Simulation summary

* Hf2PtS6 (space group P-3m1, #164), +1% [11-20] uniaxial strain: TASK computed band gap 1.47 eV
* Pd2AgSb (space group Fm-3m, #225): HSE06 computed band gap 0.00 eV
* GeTiO3 (space group R-3, #148): TPSS computed band gap 1.16 eV
* CsAuSe (space group Cmcm): LAK computed band gap 2.15 eV
* In2Si2S3O3 (space group P1, #1), under uniaxial strain of +2% in the [001] direction, other dimensions fixed: B3PW91 computed band gap 3.09 eV
* TiSiC2 (space group P-4m2, #115), +2.4% [100] uniaxial strain: SCAN+rVV10 computed band gap 0.93 eV
* SnSe (space group Fmm2, #42), at p = 1 GPa: LDA computed band gap 0.00 eV [lab value: SnSe (phase not stated) at ambient pressure: band gap 0.9 eV (indirect, bulk)]
* BaCa3Zn2 (space group P4mm, #99): HSE06 computed band gap 0.00 eV